Calculated properties

When oxygen vacancy near the a-La₂O₃/a-HfO₂ interface (depth 2.3 Å in a-La₂O₃ from interface 1, site with 4 La bonds, Fermi level at the a-La₂O₃ valence-band maximum, referenced to O₂ molecules) is calculated with HSE06 hybrid DFT (remark: one site in one model; includes a wider rearrangement of the stack; a lower structure may be missing; not checked against measurements), the formation energy (q = +2) is -1.68 eV.

When a substitutional B impurity at the Ga site next to a substitutional Mn impurity at the Ga site (B_{Ga}–Mn_{Ga}) in GaN (charge +1, spin 3/2, about C1 symmetry, nucleus: Ga with 4 N at 1.94 to 1.98 Å, 3.12 Å from the atom with the most spin) is calculated with PBEsol on HSE06 geometries, the ⁶⁹Ga quadrupole coupling constant is 11.8 MHz and the atomic spin population (Voronoi partitioning) is 0.014 electrons.

We ran r²SCAN molecular dynamics on the Ga PKA in GaP (F-43m) (PKA bonded to 4 P, 144-atom supercell, T = 0 K, recoil about 3° off [-1-1-1] and 68° from the direction to a bonded neighbor, impact parameter 2.1 Å with the P atom 4.0 Å ahead) and found that its maximum kinetic energy of any atom other than the PKA at a recoil energy of 6.91 eV is 1.8 eV, its maximum kinetic energy of any atom other than the PKA at a recoil energy of 8.29 eV is 2.7 eV, its maximum kinetic energy of any atom other than the PKA at a recoil energy of 9.09 eV is 3.2 eV and its maximum kinetic energy of any atom other than the PKA at a recoil energy of 9.95 eV is 0.4 eV.

We ran HSE06 on r²SCAN geometries on an O atom (bonded to 2 Ga and 1 Zn; to 2 Ga and 2 Zn without the defect; 2.52 Å from the defect) at interstitial H (charge -1; as H on metal; nearest metals Zn at 1.6 Å, Zn at 2.2 Å, Zn at 2.4 Å, Zn at 2.8 Å and Ga at 2.8 Å) in amorphous gallium zinc oxide with an atomic Ga:Zn ratio of 1:1 (remark: such values missed their lab check; a learned potential made the glass; usually not the lowest form at this charge; includes a lasting rearrangement of the glass) and found that its ¹⁷O quadrupole coupling constant (C_Q) is 5.59 MHz.

When an unsupported nanowire of diameter 1.03 nm with its axis along [2-1-10], made of Ti (P6₃/mmc) (periodic cell containing 14 atoms) is calculated with RPBE on rescaled r²SCAN geometries (remark: not checked against measurements), the excess energy with respect to bulk at 0 K is 0.801 eV per atom and the excess energy per unit nominal surface area at 0 K is 1.86 J m-2.

When the WSi₂(112) surface reaction WOF₄* → WOF₃* + F* (tetragonal structure, Si-terminated slab, 14.5 at./nm² of preadsorbed F) (slab cell with a surface area of 1.24 nm²) is calculated with harmonic transition-state theory on RPBE//rev-vdW-DF2 (remark: the layer has a lower arrangement that the search missed; the surface itself rearranges; the layer rearranges into a higher form than its reference, and a lower one may exist; may include a further rebuilding of the surface; may be too fast, as any rise to the separated fragments isn't counted), the log10 of the reactive uptake coefficient at 300 °C, excluding site blocking by the layer is -30.2.

When an isolated slab with 5 metal-atom layers built from bulk P21/c Hf₀.₅Zr₀.₅O₂ in the (-111) orientation (alternating Hf and Zr planes, 4 HF adsorbed per 44 Å² cell on each surface) is calculated with LDA on r²SCAN+rVV10 geometries (remark: not checked against measurements; sensitive to the arrangement of H), the size of the vacuum-level shift from one face to the other is 0.03 eV.

We ran rev-vdW-DF2 on AlCl adsorbed on Rh(100) and found that its d(Al_ads–Rh_surf), shortest is 2.54 Å and its d_Al–Cl of the adsorbed species is 2.11 Å.

When the reaction HI(g) → I(surface) + 1/2 H2(g) on I/Ru(0001) with 5.3 I atoms nm⁻² adsorbed on the originally clean surface (0.76 nm² slab cell) is calculated with rev-vdW-DF2//r²SCAN+rVV10 (remark: r2SCAN+rVV10 missed its lab check), the average reaction energy from zero to this coverage is -2.50 eV.

When the Si–N bond-breaking reaction between HCl and Si(NH₂)₃-NH₂ (silicon nitride in the cluster approximation) under aqueous conditions (adduct-free direct pathway, 1 M etchant as a preformed complex, 3 added explicit waters) is calculated with DLPNO-CCSD(T)/CBS//B3LYP-D4 plus ωB97M-V/SMD solvation (remark: this method missed its lab check), the ΔG(separated reactants → product complex) at 25 °C is -68.7 kJ/mol.

We ran HSE06 hybrid DFT on a W interstitial (Wᵢ) in GaAs (charge +1, spin 1/2, about C3v symmetry, nucleus: W with 4 Ga at 2.57 to 2.74 Å and 6 As at 2.78 to 2.89 Å, part of the defect and with the most spin) (remark: transition-metal guests' couplings missed their lab check; much of the isotropic part may be the PAW potential's error; the PAW potential made test molecules' isotropic parts too large; the orbital term is left out, and may be large; the isotropic part lacks core polarization; in a test radical the isotropic part was over 25% off the all-electron value) and found that its ¹⁸³W A-tensor principal component with the smallest absolute value is -32.8 MHz, its intermediate-magnitude principal value of A(¹⁸³W) is -83.1 MHz and its largest-magnitude principal value of the ¹⁸³W hyperfine tensor is -83.1 MHz.

We ran r²SCAN+rVV10//rev-vdW-DF2 on the splitting of surface-bound N₂H₄ into 2 surface-bound NH₂ fragments on molybdenum(321) with a pre-existing chlorine coverage of 7.2 atoms per nm² (slab cell with a surface area of 1.11 nm²) (remark: the same calculation in rev-vdW-DF2 missed its lab check on clean surfaces' barriers; any barrier to entering the layer is left out) and found that its transition-state energy referenced to the vapor-phase reactant is -1.30 eV.

We ran GGA-PBEsol on the polar orthorhombic Pca21 phase of Hf₀.₅Zr₀.₅O₂ with sulfur on 1.56% of the anion sites (σ = 0, Hf₁₆Zr₁₆O₆₃S SQS (one configuration), monodomain, direction 1 = longest axis, direction 3 = +P defined from the fluorite structure) (remark: not checked against measurements) and found that its elastic tensor component C44 is 83 GPa, its elastic tensor component C55 is 88 GPa and its elastic tensor component C66 is 123 GPa.

We ran HSE06 hybrid DFT on a substitutional Ti impurity at the Si site next to interstitial C (Ti_{Si}–Cᵢ) in 4H-SiC (P6₃mc) (4H polytype, charge -1, spin 1/2, on the quasi-cubic site of Si, about Cs symmetry, nucleus: C with 1 C at 1.38 Å, 1 Si at 1.71 Å and 1 Ti at 1.91 Å, part of the defect and with the most spin) and found that its principal ¹³C hyperfine coupling constant of smallest magnitude is 0.85 MHz, its ¹³C hyperfine tensor eigenvalue with the second-largest absolute value is -3.42 MHz, its A(¹³C) principal value (largest in magnitude) is 136 MHz and its part of the ¹³C hyperfine constant a_iso due to core-electron spin polarization is -54.3 MHz.

When AlH(CH3)2 adsorbed on Al/Ni-terminated NiAl(110) precovered with 5.3 CH3 per nm² (0.94 nm² cell) is calculated with RPBE//rev-vdW-DF2 (remark: the same calculation in rev-vdW-DF2 missed its lab check on clean surfaces), the adsorption energy ΔE_ads (exothermic negative) is -0.91 eV and the adsorption energy penalty vs. the clean surface (positive = weaker binding) is 0.16 eV.

We ran r²SCAN on r²SCAN+rVV10 geometries on boron substituting for zinc at the 180-degree domain wall on (21-30) in wurtzite ZnO (kinked IDB*, kink spacing 2½ cells, migrating by kink motion, charge state +1, one defect per 89 Å² of wall) (remark: not checked against measurements; uncorrected for its images' field, which can attract the wall) and found that its activation energy for the domain wall to step through the defect (easier direction) is 0.395 eV, its E_a for the wall step through the defect, harder direction is 0.406 eV, its largest overall uphill energy for the domain wall to get past the defect, easier of the two directions is 0.682 eV and its overall barrier to wall passage through the defect, higher-barrier direction is 0.683 eV.

We ran r²SCAN+rVV10//rev-vdW-DF2 on Al(dmap)(CH3)2 adsorbed on Al-terminated θ-CuAl2(001) precovered with 3.3 dmap per nm² (1.83 nm² cell, dmap: 1-dimethylamino-2-propoxide) (remark: the same calculation in rev-vdW-DF2 missed its lab check on clean surfaces) and found that its adsorption energy ΔE_ads (exothermic negative) is -0.62 eV.

We ran r2SCAN meta-GGA on an O atom (bonded to 1 In and 2 Ga; 3.09 Å from the defect) at an O vacancy (charge +2; the missing O was bonded to 3 Ga; nearest metals Ga at 1.7 Å, Ga at 2.3 Å, Ga at 2.3 Å, Ga at 3.4 Å and Ga at 3.6 Å) in a-InGaZnO (In:Ga:Zn = 1:4:1) (remark: not checked against measurements; a learned potential made the glass; without the cell's charged background, about 0.2 eV higher per unit of positive charge; with the core hole its sign may differ) and found that its O 1s binding energy shift without final-state effects, relative to the O average in the defect-free film is 0.32 eV and its initial-state chemical shift of the O 1s XPS binding energy from the same atom's defect-free value is 0.11 eV.

When gaseous B(iPr)Cl2 (name: dichloro(isopropyl)borane) is calculated with G0W0@ωB97X-D3(BJ)//ωB97X-D3(BJ) (remark: not checked against measurements), the ionisation energy of occupied level 14, counted from the highest, degenerate levels grouped is 22.6 eV, the ionisation energy of occupied level 15, counted from the highest, degenerate levels grouped is 25.1 eV, the ionisation energy of occupied level 16, counted from the highest, degenerate levels grouped is 25.3 eV and the ionisation energy of occupied level 17, counted from the highest, degenerate levels grouped is 26.4 eV.

When a parallel bilayer of CdI2-type ZnI2 in AbC CaB stacking (sites lettered from the bottom, anions in capitals) is calculated with r²SCAN+rVV10 (remark: not checked against measurements), the relative stacking energy (AbC AbC taken as zero) is 66.85 meV per unit cell and the distance from the top atomic plane of the lower layer to the bottom atomic plane of the upper layer is 4.244 Å.

We ran harmonic transition-state theory on r²SCAN+rVV10//rev-vdW-DF2 on HI decomposition (HI* → H* + I*) over F-modified Ir(111) with 13.6 F adatoms per nm² (slab cell with a surface area of 1.03 nm²) (remark: the same calculation in rev-vdW-DF2 missed its lab check on clean surfaces' barriers) and found that its lg(k_rev/s⁻¹) at 300 °C, site-normalised, unit coverages is 6.1.

We ran G0W0@ωB97X-D3(BJ)//ωB97X-D3(BJ) on gaseous SI (name: sulfur monoiodide) (remark: not checked against measurements) and found that its ionisation energy of occupied level 1, counted from the highest, degenerate levels grouped is 9.0 eV, its ionisation energy of occupied level 2, counted from the highest, degenerate levels grouped is 9.3 eV, its ionisation energy of occupied level 3, counted from the highest, degenerate levels grouped is 10.0 eV, its ionisation energy of occupied level 4, counted from the highest, degenerate levels grouped is 11.1 eV, its ionisation energy of occupied level 5, counted from the highest, degenerate levels grouped is 11.8 eV and its ionisation energy of occupied level 6, counted from the highest, degenerate levels grouped is 12.5 eV.

We ran HSE06 hybrid DFT on a substitutional Sc impurity at the Hf site (Sc_{Hf}) in HfSiO₄ (I4₁/amd) (charge +1, spin 1, about C1 symmetry, nucleus: Si with 4 O at 1.60 to 1.67 Å, 3.28 Å from the atom with the most spin) (remark: a lower, rearranged state exists; the isotropic part lacks core polarization) and found that its isotropic hyperfine interaction with the ²⁹Si nucleus is 12.7 MHz and its anisotropic ²⁹Si hyperfine constant b (A∥ = a + 2b) is -0.37 MHz.

We ran rev-vdW-DF2 on the band of the bend of OH bonded to two Hf (the 3rd highest in wavenumber of 5 such; 2 modes per cell) at the reacting site after the step O-H* + TiCl4 → O-TiCl3* + HCl on OH-covered monoclinic HfO₂(-111) (2.3 terminal OH nm⁻², 2.3 bridging OH nm⁻²) (1.3 nm² per periodic cell) (remark: not checked against measurements; the product may have lower forms) and found that its infrared intensity I_⊥ (per cell, field perpendicular to the surface plane) is 14 km/mol.